Simulation summary

With r²SCAN+rVV10, we obtain for GeSbPSe [No. 160] a shear modulus G of 24 GPa and a tensile modulus of 58 GPa.
Calculations on Dy2Cu2Ge3 [No. 63] with r²SCAN yield an intraband plasma energy at the r2SCAN level of 2.96 eV, a ρ(300 K) for 8 nm × 8 nm wire from r2SCAN of 47.7 uOhm cm, a phonon contribution to the resistivity at 77 K (Ziman formula, r2SCAN meta-GGA) of 6.37 uOhm cm, a τ_Drude (300 K, r2SCAN) of 15.3 fs, a temperature coefficient of resistivity (TCR) due to electron-phonon scattering at room temperature, calculated with r2SCAN of 0.355 % per K and an electrical resistivity anisotropy ratio (max/min) of 3.19.
With isotropic Eliashberg theory in r²SCAN, we obtain for YSc2Zr2N5 [C2/m] (spin-orbit: if heavy) a T_c from the isotropic Eliashberg equations using r2SCAN with any SOC correction applied of 0.6 K.
With linear response in r²SCAN, we obtain for TmTa5B12 [No. 166] an electron-phonon interaction constant λ of 0.63.
With r²SCAN+rVV10, we obtain for a (011)-oriented Si2(CN2)N2 surface [No. 41] (remark: may be polar) a surface energy σ of 1.94 J/m².
With r²SCAN, we obtain for NaBiCl4 [No. 14] a heat of formation of -1.45 eV atom⁻¹.
Calculations on Sr2AlIrO6 [No. 225] with r²SCAN, for the best-conducting or the mean polarisation yield a lowest plasmon energy for the most conductive or the average polarisation of 1.49 eV.
With r²SCAN+U+rVV10, we obtain for MnZr2Cl6 [No. 164] a shear modulus G of 20 GPa and a tensile modulus of 50 GPa.
Calculations on WBO4 [No. 141] (temperature: 300, grain: 20) with Boltzmann equation in r²SCAN+U (remark: without scattering by spins) yield an average lattice thermal conductivity at room temperature from the Boltzmann transport equation with r2SCAN+U of 45.47 W/m-K, a minimum over directions of the lattice thermal conductivity κ_l at room temperature from Boltzmann transport using r2SCAN with a Hubbard U correction of 39.42 W/m-K, a lattice thermal conductivity anisotropy κ_max/κ_min at room temperature (r2SCAN+U, BTE) of 1.46 and a mean phonon thermal conductivity κ_ph at room temperature and 20 nm grain size calculated using r2SCAN with a Hubbard U correction of 8.9 W/m-K.
With strained cells' stresses (r²SCAN), we obtain for Th3P4 [I-43d] (temperature: 600, bands: hse06, carriers: electrons, doping: 19) a longitudinal modulus M passed to AMSET of 191 GPa.
Calculations on La2Ti4O11 [No. 150] with r²SCAN yield a computed energy band gap of 2.48 eV.
When PbTiO3 (macedonite, tetragonal perovskite, P4mm) is measured, the density is 7.82 g/cm³. With r²SCANh, we obtain for PbTiO3 [R3m] a computed E_g (direct) of 3.47 eV, a computed energy gap including spin-orbit interaction of 3.31 eV, a ρ of 8.08 g/cm³ and a formation energy with respect to competing phases of 13 meV atom⁻¹.
Calculations on TaMo [P4/nmm] with r²SCAN yield a v_F (rms) of 7.85 10⁵ m/s, an unscreened plasma frequency along a of 7.61 eV, a ħω_p,b of 7.61 eV and a plasma frequency ω_p along c of 7.06 eV.
With HSE, we obtain for BaLaSbTe [No. 160] a net magnetic moment μ of 0.00 μ_B/atom.
With HSE, we obtain for LaRhC2 [No. 76] a computed energy band gap of 0.19 eV.
With r²SCAN, we obtain for OsPtP4 [P21/c] a bulk modulus B of 189 GPa.